Computed values

reactant complex (RC) of the oxidative addition Pt(CH$_{3}$)$_{2}$(CO)(g) + HCl(g) → PtH(CH$_{3}$)$_{2}$Cl(CO)(g), singlet / ωB97X-D3(BJ) / relative entropy at 298 K and 1 bar (vs. separated reactants): -136.4 J/(mol K) / q$_{Hirshfeld}$ (first reactant fragment): -0.17 e